r²SCAN+rVV10 run on bare Ru(0001), C atom (bonded to H, 2 C and Mo; C-C 1.47 to 1.48 Å, C-Mo 2.23 Å) of intact adsorbed Mo(C6H6)2, coverage 0.99 per nm² (remark: partly dissociated, with a bond stretched by over 18%; at best metastable, as a reacted form is lower) finished: bond length C-H = 1.09 Å, height above the adsorbate-free surface's top heavy atom = 2.8 Å